Simulation summary

MgO in Fm-3m, Na on Mg's site next to Na on Mg's site, charge -1, spin 1/2, about C2v symmetry, nucleus: O with 6 Mg at 2.11 to 2.19 Å, 2.64 Å from the atom with the most spin by DD-PBE0 on HSE06 geometries (remark: HSE06, which gave the structure, may spread the hole too far) => isotropic hyperfine parameter a for ¹⁷O -25.4 MHz, ¹⁷O anisotropic HFCC A_aniso (A∥ = A_iso + 2A_aniso) -28.7 MHz, electric quadrupole interaction constant eQV_zz/h of O-17 -3.35 MHz, atomic spin population (Voronoi partitioning) 0.170 electrons
alpha-Al2O3 in R-3c, Y on Al's site next to Y on Al's site, charge -1, spin 1/2, about C1 symmetry, nucleus: O with 3 Al at 1.81 to 2.04 Å and 1 Y at 2.26 Å, 3.09 Å from the atom with the most spin by PBEsol on HSE06 geometries => isotropic hyperfine parameter a for ¹⁷O -58.7 MHz, ¹⁷O anisotropic HFCC A_aniso (A∥ = A_iso + 2A_aniso) -2.70 MHz, electric quadrupole interaction constant eQV_zz/h of O-17 3.49 MHz, atomic spin population (Voronoi partitioning) 0.050 electrons
monoclinic ZrO2 in P21/c, Fe on Zr's site, charge -2, spin 2, about C1 symmetry, nucleus: O with 3 Zr at 2.09 to 2.21 Å and 1 Fe at 2.29 Å, 2.29 Å from the atom with the most spin by PBEsol on HSE06 geometries => isotropic hyperfine parameter a for ¹⁷O -7.40 MHz, ¹⁷O anisotropic HFCC A_aniso (A∥ = A_iso + 2A_aniso) -2.05 MHz, electric quadrupole interaction constant eQV_zz/h of O-17 0.57 MHz, atomic spin population (Voronoi partitioning) 0.040 electrons
HZO in Pc, silver substitutional on hafnium, polar orthorhombic phase, Hf and Zr in alternate (001) planes, charge +1, spin 1, about C1 symmetry, nucleus: O with 1 Ag at 2.06 Å, 1 Hf at 2.20 Å and 2 Zr at 2.20 to 2.34 Å, 2.52 Å from the atom with the most spin by r2SCAN on HSE06 geometries (remark: a lower, rearranged state exists; in a test radical the isotropic part was over 25% off the all-electron value) => isotropic hyperfine parameter a for ¹⁷O -12.2 MHz, ¹⁷O anisotropic HFCC A_aniso (A∥ = A_iso + 2A_aniso) -5.66 MHz
baddeleyite-type hafnium oxide, complex of an indium substitutional on hafnium and a copper interstitial, charge +1, spin 1/2, about C1 symmetry, nucleus: O with 1 Cu at 1.91 Å, 2 Hf at 2.09 to 2.18 Å and 1 In at 2.24 Å, 1.91 Å from the atom with the most spin by DD-PBE0 on HSE06 geometries => isotropic hyperfine parameter a for ¹⁷O -41.7 MHz, ¹⁷O anisotropic HFCC A_aniso (A∥ = A_iso + 2A_aniso) -15.6 MHz, electric quadrupole interaction constant eQV_zz/h of O-17 -3.19 MHz, atomic spin population (Voronoi partitioning) 0.087 electrons
beta-Ga2O3 in C2/m, In on Ga's site next to S on O's site, charge +1, spin 1/2, on the O site with 3 Ga at a mean 1.91 Å and the Ga site with 6 O at a mean 2.00 Å, about C1 symmetry, nucleus: O with 3 Ga at 1.88 to 2.06 Å and 1 In at 2.18 Å, 3.05 Å from the atom with the most spin by DD-PBE0 on HSE06 geometries (remark: this charge is never the stable one) => isotropic hyperfine parameter a for ¹⁷O -11.6 MHz, ¹⁷O anisotropic HFCC A_aniso (A∥ = A_iso + 2A_aniso) -4.28 MHz, electric quadrupole interaction constant eQV_zz/h of O-17 -2.14 MHz, atomic spin population (Voronoi partitioning) 0.024 electrons
anatase (titanium dioxide), bismuth substitutional on titanium, charge 0, spin 1/2, about D2d symmetry, nucleus: O with 3 Ti at 1.88 to 2.04 Å, 4.35 Å from the atom with the most spin, mean of 4 alike by HSE06 (remark: this charge is never the stable one) => isotropic hyperfine parameter a for ¹⁷O -5.24 MHz, ¹⁷O anisotropic HFCC A_aniso (A∥ = A_iso + 2A_aniso) -2.29 MHz, electric quadrupole interaction constant eQV_zz/h of O-17 -1.32 MHz, quadrupole asymmetry parameter 0.75, atomic spin population (Voronoi partitioning) 0.013 electrons, s-orbital spin population in the atom's PAW sphere 0.001 electrons
alpha-quartz SiO2 in P3221, Ga on Si's site next to S on O's site, charge 0, spin 1/2, about C1 symmetry, nucleus: O with 2 Si at 1.59 to 1.62 Å, 3.02 Å from the atom with the most spin by DD-PBE0 on HSE06 geometries => isotropic hyperfine parameter a for ¹⁷O -3.59 MHz, ¹⁷O anisotropic HFCC A_aniso (A∥ = A_iso + 2A_aniso) -4.09 MHz, electric quadrupole interaction constant eQV_zz/h of O-17 -5.47 MHz, atomic spin population (Voronoi partitioning) 0.022 electrons
cubic Y2O3 in Ia-3, Ni on Y's site, charge -2, spin 1/2, on the Y site with 6 O at a mean 2.28 Å, about C1 symmetry, nucleus: O with 4 Y at 2.25 to 2.31 Å, 3.64 Å from the atom with the most spin by r2SCAN on HSE06 geometries (remark: in a test radical the isotropic part was over 25% off the all-electron value) => isotropic hyperfine parameter a for ¹⁷O 4.21 MHz, ¹⁷O anisotropic HFCC A_aniso (A∥ = A_iso + 2A_aniso) 0.73 MHz
zircon-type hafnium silicate, cobalt substitutional on hafnium, charge -1, spin 2, about C2v symmetry, nucleus: O with 1 Si at 1.59 Å and 1 Hf at 2.01 Å, 2.64 Å from the atom with the most spin, mean of 2 alike by HSE06 => isotropic hyperfine parameter a for ¹⁷O -1.01 MHz, ¹⁷O anisotropic HFCC A_aniso (A∥ = A_iso + 2A_aniso) -1.22 MHz, electric quadrupole interaction constant eQV_zz/h of O-17 -3.44 MHz, quadrupole asymmetry parameter 0.01, atomic spin population (Voronoi partitioning) 0.015 electrons, s-orbital spin population in the atom's PAW sphere 0.001 electrons
bixbyite indium oxide, complex of a nitrogen substitutional on oxygen and a zinc substitutional on indium, charge -1, spin 1/2, on the In site with 6 O at a mean 2.19 Å, about C1 symmetry, nucleus: O with 4 In at 2.17 to 2.20 Å, 2.8 Å from the atom with the most spin by DD-PBE0 on HSE06 geometries => isotropic hyperfine parameter a for ¹⁷O -10.9 MHz, ¹⁷O anisotropic HFCC A_aniso (A∥ = A_iso + 2A_aniso) -5.04 MHz, electric quadrupole interaction constant eQV_zz/h of O-17 1.08 MHz, atomic spin population (Voronoi partitioning) 0.028 electrons
disilicon dinitride oxide in Cmc21, complex of a nitrogen-on-oxygen antisite defect and a nitrogen-on-oxygen antisite defect, charge +1, spin 1/2, about Cs symmetry, nucleus: O with 2 Si at 1.62 Å, 4.01 Å from the atom with the most spin by PBEsol on HSE06 geometries => isotropic hyperfine parameter a for ¹⁷O -0.67 MHz, ¹⁷O anisotropic HFCC A_aniso (A∥ = A_iso + 2A_aniso) -0.77 MHz, electric quadrupole interaction constant eQV_zz/h of O-17 -4.92 MHz, atomic spin population (Voronoi partitioning) 0.005 electrons
rutile tin dioxide, complex of an aluminum substitutional on tin and an aluminum substitutional on tin, charge -1, spin 1/2, about Cs symmetry, nucleus: O with 2 Al at 2.11 to 2.16 Å and 1 Sn at 2.21 Å, with the most spin by PBEsol on HSE06 geometries => isotropic hyperfine parameter a for ¹⁷O -23.0 MHz, ¹⁷O anisotropic HFCC A_aniso (A∥ = A_iso + 2A_aniso) -85.0 MHz, electric quadrupole interaction constant eQV_zz/h of O-17 -6.42 MHz, atomic spin population (Voronoi partitioning) 0.591 electrons